Simulation summary

| crystal | symmetry | case | theory | remark | result | experiment |
|---|---|---|---|---|---|---|
| C | Fd-3m | Ce on C's site, neutral, 1e20 defects/cm³ | HSE06 (partly with r²SCAN force constants) + T-matrix and Boltzmann transport | the same calculation in r2SCAN missed its lab check; from a small supercell, whose images affect the defect strongly | mean phonon-defect scattering rate at 4 THz (mass perturbation only) 9.5 ns⁻¹; mean phonon-defect scattering rate at 6 THz (mass perturbation only) 260 ns⁻¹; mean phonon-defect scattering rate at 8 THz (mass perturbation only) 690 ns⁻¹; mean phonon-defect scattering rate at 12 THz (mass perturbation only) 95 ns⁻¹; mean phonon-defect scattering rate at 16 THz (mass perturbation only) 59 ns⁻¹; mean phonon-defect scattering rate at 24 THz (mass perturbation only) 75 ns⁻¹ | - |
| F-terminated m-HfO2(-111) (18.3 F nm⁻²) | - | etch step *HfF5 + *O + HF(g) + H2O(g) → *HfF5-F + *O-H + H2O(g) (HF splitting its H-F bond over HfF5 and O, with H2O as the proton's relay), 1.31 nm² cell | RPBE//r²SCAN+rVV10 | not checked against measurements; a barrierless path may exist; a higher saddle may lie on the way; other bonds change too; the product isn't quite the equation's; the saddle covers only a later part of the step; the saddle covers only part of the step; the saddle may be that of another motion; the surface is metastable, as it has a lower form | reverse barrier from the adsorbed products -0.16 eV | - |
| the aqueous oxidation of the Si-Sn bond of SiH3-SnH3 (a cluster model of SiGeSn) by H2O2 | - | 3 further explicit waters, etchant at 1 mol/L, multistep oxidation | ωB97M-V/C-PCM//B3LYP-D4 | this method missed its lab check | Gibbs free energy of association of the separated reactants into the reactant complex at 25 °C 41.6 kJ mol⁻¹; Gibbs free energy ΔG of transition state 1 (where Si–O forms, Si–Sn breaks and H is transferred) relative to the reactants at infinite separation at 25 °C 100.7 kJ mol⁻¹; relative Gibbs energy ΔG of the intermediate (bond cleaved, incoming group bound to the central atom, 25 °C, separated reactants as zero) 91.5 kJ mol⁻¹; Gibbs energy of the second transition state relative to the separated reactants (Sn-O forms, O-O breaks and 2 H transfers, 25 °C) 121.7 kJ/mol; ΔG(separated reactants → product complex) at 25 °C -413.1 kJ mol⁻¹ | - |
| adsorbed SiCl2F on Si–Ti-terminated C54-TiSi2(131) (lattice constants ordered a < b < c) | - | - | rev-vdW-DF2 | this method missed its lab check; some starts fell apart, so it may be short-lived | formation energy with HF(g), SiH4(g), HCl(g) and H2(g) as reference species -4.84 eV | - |
| decomposition of adsorbed CF3C(O)CC(O)CF(O)O to adsorbed CF3C(O)CCO and adsorbed OCFO on the Cu(111) surface | - | - | harmonic transition-state theory on rev-vdW-DF2 | this method missed its lab check on barriers | log10 of the forward rate constant in s⁻¹ at 200 °C 8.4; log10 of the forward rate constant in s⁻¹ at 300 °C 9.3; log10 of the forward rate constant in s⁻¹ at 400 °C 9.9; lg(k_rev/s⁻¹) at 300 °C, site-normalised, unit coverages -4.3 | - |
| second transition state in the aqueous cleavage of the Si-O bond of Si(OH)3-OH by HF | - | 3 further explicit waters, etchant at 1 mol/L, associative path; at this point: H transfer | ωB97M-V/SMD//B3LYP-D4 | - | Si-O WBO (bond to leaving group) 0.49; central Si atomic charge (IAO) 1.92 e; charge of the departing O atom in the intrinsic atomic orbital basis -0.82 e | - |
| wurtzite AlN alloyed with Y at 33.3% of the cation sites | - | (0001) film at -2% biaxial strain, one quasi-random Al32Y16N48 cell | r2SCAN | the same calculation in r2SCAN+rVV10 missed its lab check | high-frequency dielectric constant perpendicular to the c axis 5.16; electronic contribution-only relative permittivity ε∞,33, 3 ∥ c 5.23 | - |
| 3C-carborundum | - | tungsten-on-silicon substitution (W_Si), in its lowest form at each charge | r2SCAN | not checked against measurements | E(1+/0) - E_VBM 1.36 eV; pressure coefficient of the (+1/0) transition level relative to the valence band maximum 8 meV/GPa; pressure coefficient of the depth of the (+1/0) charge transition level below the conduction band edge -11 meV/GPa | SiC (4H, P63mc): defect level below the conduction band 1.45 eV (for W, deep donor (+/0), approximate optical photoionization threshold, photo-induced absorption threshold) |
| gaseous OsF | - | name: osmium monofluoride | binary-encounter-Bethe (BEB) theory on Hartree-Fock orbitals with an ωB97M-V threshold | not checked against measurements; its ionization threshold is unsure; Hartree-Fock's electronic state may differ from DFT's | Maxwell-averaged electron ionisation rate coefficient ⟨σv⟩ at Te = 2 eV 2.8e-16 m³/s; Maxwell-averaged electron ionisation rate coefficient ⟨σv⟩ at Te = 3 eV 1.9e-15 m³/s; Maxwell-averaged electron ionisation rate coefficient ⟨σv⟩ at Te = 5 eV 1e-14 m³/s; Maxwell-averaged electron ionisation rate coefficient ⟨σv⟩ at Te = 10 eV 4.8e-14 m³/s | - |
| a Ga vacancy with added 2 H near the interface of amorphous SiO2 on amorphous InGaZnO4 (model 2) | - | 2.4 Å into the amorphous InGaZnO4 from interface 1 | HSE06 | one site in one model; includes a wider rearrangement of the stack; not checked against measurements | dissociation energy into 2 separate interstitial H atoms 5.0 Å into amorphous InGaZnO4 (positive if bound), Fermi level at the valence band maximum of amorphous InGaZnO4 0.05 eV | - |
| Si(001)-(2×1) surface terminated with hydrogen except at the reaction site | - | band of the symmetric Si-H stretch of SiH3 bonded to Ge (mixed with the antisymmetric Si-H stretch of SiH3 bonded to Si; 2 modes per cell) at the reacting site after the step Si2H6(g) → SiH3* + SiH3* (at neighbouring atoms of two dimers in one row (bare Si and bare Ge)), 2.4 nm² cell | r²SCAN+rVV10 | the product may have lower forms | bond length averaged over the stretching bonds 1.485 Å; Cartesian harmonic force constant k coupling the two atoms along their bond 16.7 eV/Å²; relative weight of the specified vibration in the band 53 % | - |
| a-HfO2/a-SiO2 capacitor with TiN(001) top and bottom electrodes and an extra 1.7 O atoms per nm² | - | Al on N's site (2.3 Å into the amorphous HfO2 from the electrode's outer plane; nearest its centre are Al at 0.0 Å, O at 1.9 Å and O at 1.9 Å) in a stack | PBEsol on r²SCAN geometries | atoms' shifts narrowly missed their lab check; one small model of the interface; includes a wider rearrangement of the stack; atoms move off their sites | defect-induced initial-state N 1s core-level shift for one atom 3.7 Å from the defect center 0.15 eV; defect-induced initial-state O 1s core-level shift for one atom 3.7 Å from the defect center -0.02 eV | - |
| atomic H adsorbed on Al-terminated θ-CuAl2(001) precovered with 10.9 F per nm² | - | 1.46 nm² cell | rev-vdW-DF2 | the surface itself rearranges; the layer has a lower arrangement that the search missed; the search may have missed a lower arrangement of the layer; may include a further rebuilding of the surface | Bader charge on the adsorbate (net) -0.85 e; change in surface work function after adsorption -0.19 eV; highest harmonic vibrational frequency of the adsorbate 1564 cm^-1 | - |
| Ag substituting for Ru at the Σ5 (310)[001] symmetric tilt grain boundary in CsCl-type RuAl | - | 3.55 solute atoms per nm² | r2SCAN | the solute's site lies off the boundary plane | shortest silver-aluminum distance 2.44 Å; shortest silver-ruthenium distance 2.72 Å; shortest silver-silver distance 2.98 Å; net atomic charge of the Ag solute from Bader analysis -0.52 e; normal expansion relative to the clean grain boundary 0.09 Å | - |
| non-crystalline Si3N4 with 4.3 surface NH2 and 4.3 surface NH per square nanometer | - | reaction [C6H5S]* + HfCl4 → Cl* + [C6H5S]HfCl3 at a full inhibitor layer of benzenethiol (bound by PhSH + NH2* → C6H5S* + NH3; 3.4 per nm²), less one molecule per cell,, 1.16 nm² cell | ωB97M-V//r²SCAN+rVV10 | not checked against measurements; its edge-sharing tetrahedra may be unusually reactive; one patch of a glass that a learned potential made; the slab has a lower form | E(adsorbed products) − E(separated reactants) -0.98 eV; ΔE, separated reactants → separated products 0.66 eV | - |
| single gallium solute atom on a substitutional site 4.6 Å below the (100) surface of molybdenum | - | - | RPBE on rescaled rev-vdW-DF2 geometries | the same calculation in rev-vdW-DF2 missed its lab check on pure metals; run without spin, though it may be magnetic | substitution energy of Ga for Mo (Ga referenced to gas-phase GaH3 minus 3/2 H2, Mo to solid Mo) -0.84 eV | - |
| missing In atom with H added, near the boundary of amorphous Al2O3 on amorphous In3GaZn2O8 | - | 2.3 Å into the amorphous In3GaZn2O8 from interface 1 | HISS | one site in one model; a metastable level in HSE06; the glass itself may hold the carrier; the same calculation in HSE06 missed its lab check | Et − Ev (0/-1), a-In3GaZn2O8 3.14 eV | - |
| IrCl3 + Al(CH3)3 → Ir(CH3)Cl2 + Al(CH3)2Cl (gas-phase ligand exchange) | - | - | ωB97X-D3(BJ) | - | ΔrS(298 K, 1 bar) 6.8 J/(mol K); vibrational zero-point term in ΔrH 4.9 kJ mol⁻¹ | - |
| gaseous SnCl2(SMe2) | - | name: dichloro(dimethyl sulfide)tin | ωB97X-D3(BJ) | - | smallest tin–chlorine internuclear separation (central atom to ligand) 2.393 Å; longest centre–ligand distance r_max(Sn–Cl) 2.408 Å; Sn-S internuclear distance 2.708 Å; Cl–Sn–Cl valence angle 97 °; θ_min(Cl–Sn–S) 86 °; widest Cl–Sn–S angle 88 ° | - |
| the gas-phase dissociative electron attachment e⁻ + ReO2(NH2) → ReO2 + NH2⁻ | - | - | ωB97M-V//ωB97X-D3(BJ) | not checked against measurements | thermodynamic threshold energy at 0 K 4.05 eV | - |
| amorphous form of InGaZnO4 | - | O atom (neighbours Ga at 1.84 Å (which has 5 O), Zn at 2.05 Å (6 O), In at 2.09 Å (5 O)), defect-free, quenched sample 2, 1 eV broadening, energy scale calibrated to ZnO's measured peak | LAK with a full core hole on r²SCAN geometries | not checked against measurements; a learned potential made the glass | O K-edge absorption intensity at the top of peak 1 of 3 (as a cross section) 1.02 Mb; absolute height of the 2nd of 3 peaks in the oxygen K-edge absorption spectrum 0.57 Mb; σ_abs at the 3rd of 3 O K-edge peaks 0.46 Mb | - |
| zinc-doped ZrO2 in the polar Pca2_1 phase, Zn on 3.12% of cation sites with compensating V_O on 1.56% of O sites | - | (001) film at -2% biaxial strain, one quasi-random Zr31ZnO63 cell | r2SCAN | not checked against measurements | computed energy gap (counting any defect levels) 3.98 eV | - |
| dissociative attachment of a free electron to HfCl3(NH2) (gas phase, products HfCl2(NH2)⁻ and Cl) | - | - | CCSD(T)//ωB97X-D3(BJ) | not checked against measurements | thermodynamic threshold energy at 0 K 4.15 eV | - |
| regular Si-Si bond with added S near the interface of nitrided SiO2 on Si(001) | - | 1.2 Å into the Si from interface 1 | r2SCAN | one site in one model; not checked against measurements | dissociation energy for release of a free S atom, defect charge q = 0 in both initial and final states 3.41 eV; binding energy relative to an isolated S atom with the Fermi level at the Si valence band maximum (positive = bound) 3.41 eV; energy required to remove S as a free atom with EF at the center of the Si bandgap 3.41 eV; sulfur binding energy referenced to the free atom for a Fermi level at the silicon conduction band edge (positive when bound) 3.41 eV | - |
| the gas-phase dissociative ionization e⁻ + GeH2Me2 → GeH2Me + CH3⁺ + 2 e⁻ | - | - | B2GP-PLYP-D3(BJ)//ωB97X-D3(BJ) | not checked against measurements | thermodynamic threshold energy at 0 K 13.11 eV | - |
| gaseous SiMe2(CH2Ph) | - | name: (benzyl)dimethylsilicon | ωB97M-V//ωB97X-D3(BJ) | not checked against measurements | adiabatic ionisation energy to the rearranged cation 5.65 eV | - |
| reaction intermediate for cleavage of the In–P bond in In(OH)2(H2O)-PH2 (InP cluster model) by HBr in aqueous solution | - | 3 further explicit waters, etchant at 1 mol/L, its parts already together, a path on which the metal first binds the new group; at this point: with the bond whole and a new group other than water on the metal | B3LYP-D4/C-PCM | - | In–P distance to the leaving group 2.503 Å; In–Br distance to the incoming group 2.587 Å; ∠(new bond, bond to LG) 122 ° | - |
| AlH2(N(CH3)2) adsorbed on Al/Sc-terminated Al3Sc(111) | - | - | detailed balance with unit sticking on optB88-vdW//rev-vdW-DF2 | the same calculation in rev-vdW-DF2 missed its lab check on binding energies | log10 of the thermal desorption rate constant k_des in s⁻¹ at 200 °C -3.3; log10 of the thermal desorption rate constant k_des in s⁻¹ at 300 °C 0.4; log10 of the thermal desorption rate constant k_des in s⁻¹ at 400 °C 2.9 | - |
| clean β-Ga2O3(010) | - | reaction GaCl3(NH3)* + 3 H* (on O) → Ga vacancy holding 3 H + GaCl3(NH3)(g) at a top Ga atom (originally bonded to 3 O), 1.37 nm² cell | RPBE//r²SCAN+rVV10 | not checked against measurements; a state may be metastable; the surface is metastable, as it has a lower form | E_des of the etch product 1.23 eV | - |
| dissociation of BHN(C(CH3)(NCH3))(CH3)* into Me-amd* and BH* on Ru(10-15) | - | Me-amd: N,N'-dimethylacetamidinate | harmonic transition-state theory on rev-vdW-DF2 | this method missed its lab check on barriers; the barrier may be far too high, as the path may not begin at the reactant's lowest pose | lg(k_rev/s⁻¹) at 300 °C, site-normalised, unit coverages 5.0 | - |
| NBr2⁺ formation from gas-phase NHBr2 (e⁻ + NHBr2 → NBr2⁺ + H + 2e⁻) | - | - | ωB97M-V//ωB97X-D3(BJ) | not checked against measurements | thermodynamic threshold energy at 0 K 13.12 eV | - |
| reaction TiF4(g) + SiH4(g) → Ti(SiH3)F3(g) + HF(g) | - | - | PBE0-D3(BJ)//ωB97X-D3(BJ) | not checked against measurements | enthalpy change of the reaction at 298 K 182.9 kJ mol⁻¹ | - |